Calculated properties

Formula; Symmetry; Theory; Lowest phonon frequency at cell-doubling wave vectors from r2SCAN (negative values denote imaginary modes) [1/cm]; ω_max(Γ) (r2SCAN, no LO-TO splitting) [1/cm]; Highest phonon frequency from r2SCAN with van der Waals corrections [1/cm]; Largest imaginary phonon frequency from dispersion-corrected r2SCAN (given as negative, 0 if none) [1/cm]; Lowest zone-center optical phonon frequency (dispersion-corrected r2SCAN, negative if imaginary) [1/cm]; Octahedral tilt mode frequency (dispersion-corrected r2SCAN, negative if imaginary) [1/cm]
Cs2KLuI6; Fm-3m; r2SCAN+rVV10, harmonic; -24; 162; 176; -24; -24; -24.4